Simulation summary

UPaS4 in I4_1/amd, no. 141 / r2SCAN / Pa-site μ_spin magnitude (incl. SOC) 0.39 Bohr magnetons / U-site μ_spin magnitude (incl. SOC) 2.20 Bohr magnetons / total spin mag. moment incl. SO coupling 2.78 μB per formula unit
GdPrCl3 in C2/m, no. 12 / r2SCAN+rVV10 / hole effective mass at 5° from the a axis 2.7 m_e / hole effective mass along b 3.7 m_e / m_h at 5° to the (001) plane normal 18 m_e
CsPO2N2H4 in P43212 / r2SCAN shifted to the HSE06 gap / refractive index extrapolated to infinite wavelength 1.61 / ε_inf 2.59 / index of refraction at 589 nm 1.62 / Δn (long-wavelength limit) 0.010 / birefringence at a wavelength of 589 nm 0.010 / Abbe number (ν_d) 67
CePS in Pnma / r2SCAN / volume per atom 22.3 Å³ per atom
KB3SeO7 in P2_1/c, no. 14 / r2SCAN / 2p-projected electron count per O site in the occupied bands 4.9 / barycentre of the filled part of the O 2p band referenced to the valence band edge E_v -3.12 eV
CaPuO2Br in P21/m / r2SCAN / electron effective mass for density of states calculations 8.4 m_e / effective density of states in the conduction band at 300 K 6.1e+20 per cm³ / energy separation to the next conduction band of the same spin 0.32 eV / effective hole mass 35 m_e / m*_DOS,h 26 m_e / valence-band effective DOS at 300 K 3.3e+21 per cm³
KCmCl4 in P-1, no. 2 / r2SCAN+rVV10 shifted to the HSE06 gap / refractive index extrapolated to infinite wavelength 1.73 / ε_inf 2.99 / index of refraction at 589 nm 1.75 / Δn (long-wavelength limit) 0.031 / birefringence at a wavelength of 589 nm 0.033 / Abbe number (ν_d) 49
AuPdSc2 in Fm-3m, no. 225 / r2SCAN / PDOS(E_F) of scandium 3d orbitals per eV per atom of Sc 0.77 / PDOS(E_F) of palladium 4d orbitals per eV per atom of Pd 0.21 / PDOS(E_F) of gold 5d orbitals per eV per atom of Au 0.11
C18H36I20N4 in P-1, no. 2 / r2SCAN+rVV10 shifted to the HSE06 gap / calculated absorption onset relative to the band gap 0.09 eV / lowest photon energy with direct absorption coefficient α_dir ≥ 10 μm⁻¹ 1.99 eV / direct absorption coefficient at 589 nm 12 per μm / ideal solar conversion efficiency of a 0.5 micron thick PV cell without phonon-assisted absorption 27.2 %
stannite GaZn2CuS4 / r2SCAN / copper electric field gradient (V_zz) 1.27 ×10²¹ V/m² / asymmetry parameter η of the Cu EFG tensor 0.00 / magnitude of the Cu quadrupole coupling constant 6.73 MHz / highest zero-field quadrupole resonance frequency of the Cu nuclei 3.37 MHz / zinc electric field gradient (V_zz) -0.20 ×10²¹ V/m² / asymmetry parameter η of the Zn EFG tensor 0.00
Zn2Pd3Sr in P6/mmm, no. 191 / r2SCAN / E_form -0.68 eV atom⁻¹
PdTeS in C2/m, no. 12 / r2SCAN / 4d-projected electron count per Pd site in the occupied bands 9.0 / occupied Pd 4d band center relative to the Fermi level -3.75 eV / 5s-projected electron count per Te site in the occupied bands 1.9 / occupied Te 5s band center relative to the Fermi level -11.77 eV / 5p-projected electron count per Te site in the occupied bands 4.1 / occupied Te 5p band center relative to the Fermi level -3.43 eV
AgIrSc4 in F-43m, no. 216 / r2SCAN / optical dielectric constant (real part, 633 nm) 1.7 / absorptive part ε_2 of the complex permittivity for 633 nm light 28
RuNiLaBaO6 in I-4, no. 82 / HSE06 / maximum absolute site-projected moment within Ni spheres 1.71 Bohr magnetons / maximum absolute site-projected moment within Ru spheres 1.63 Bohr magnetons / maximum absolute site-projected moment within O spheres 0.17 Bohr magnetons
AgCu3 in P2_1/m, no. 11 / r2SCAN / 3d-projected electron count per Cu site in the occupied bands 9.8 / occupied Cu 3d band center relative to the Fermi level -2.79 eV / 4d-projected electron count per Ag site in the occupied bands 9.8 / occupied Ag 4d band center relative to the Fermi level -5.33 eV
elpasolite AlKCs2F6 / r2SCAN / cesium electric field gradient (V_zz) 0.00 ×10²¹ V/m² / potassium electric field gradient (V_zz) 0.00 ×10²¹ V/m² / aluminum electric field gradient (V_zz) 0.00 ×10²¹ V/m² / fluorine electric field gradient (V_zz) 6.03 ×10²¹ V/m² / asymmetry parameter η of the F EFG tensor 0.00
CaAuGe2 in Cmcm / r2SCAN / DOS(E_F) 0.27 per eV per atom
C8H24Br2N4 in P2_1/c, no. 14 / r2SCAN+rVV10 / mean C Bader volume 7.8 Å³ / mean H Bader volume 5.4 Å³ / mean N Bader volume 12.6 Å³ / mean Br Bader volume 41.6 Å³
CdRbGeP2 in P-1, no. 2 / r2SCAN+rVV10 / energy above the convex hull 0.0 meV atom⁻¹ / atomisation energy per atom 3.02 eV atom⁻¹ / volumetric mass density 4.32 g/cm^3
UTe4Br5 in P-1, no. 2 / r2SCAN+rVV10 / U-site μ_spin magnitude (incl. SOC) 1.84 Bohr magnetons
Fe2NiKCl8 in C2/m, no. 12 / r2SCAN+U+rVV10 / potassium electric field gradient (V_zz) -1.83 ×10²¹ V/m² / asymmetry parameter η of the K EFG tensor 0.19 / magnitude of the K quadrupole coupling constant 2.66 MHz / highest zero-field quadrupole resonance frequency of the K nuclei 1.34 MHz / nickel electric field gradient (V_zz) -2.00 ×10²¹ V/m² / asymmetry parameter η of the Ni EFG tensor 0.17
Pd3NiTi3As4 in Pm, no. 6 / r2SCAN / DOS(E_F) 0.22 per eV per atom
MgPt4Ge2 in P42/mnm / r2SCAN / spectral width of the hyperbolic regime 0.00 eV / mean interband ε″ (800–2500 nm) 35
Sn2Ga2MgBa in P-3m1, no. 164 / r2SCAN / interband imaginary permittivity ε″ at 0.5 eV 59 / interband imaginary permittivity ε″ at 0.75 eV 45 / interband imaginary permittivity ε″ at 1 eV 36 / interband imaginary permittivity ε″ at 1.25 eV 32 / interband imaginary permittivity ε″ at 1.5 eV 33 / interband imaginary permittivity ε″ at 2 eV 31